compound, space group, system, functional, volume [Å³/atom]
MgZnO2, No. 156, biaxially strained by -2% in the (10-10) plane, GGA-PBEsol, 9.3
InAlSbAs, No. 25, -, r²SCAN+D3(BJ), 28.2